DFT results

According to r²SCAN, AlTaHf2B8 (P6/mmm, No. 191) has a real relative permittivity (n² − k²) at 633 nm of 4.2 and an Im(ε) at 633 nm of 23.